DFT results

| Compound | Space group | Functional | Remark | Result |
|---|---|---|---|---|
| Al4N3F3 | C2 | DFT (PBEsol) | - | enthalpy of formation -2.02 eV atom⁻¹ |
| AgHgPS3 | Cc | DFT (LDA) | doubtful | mh* (harmonic average over directions) 1.048 m0 |